| Compound | Space group | Theory | E − E(Cm order, 80% unlike pairs) [meV atom⁻¹] |
|---|---|---|---|
| Ta2Nb2Ru5Co | C2/m | PET-OMat-S (machine-learned potential) | 8.820 |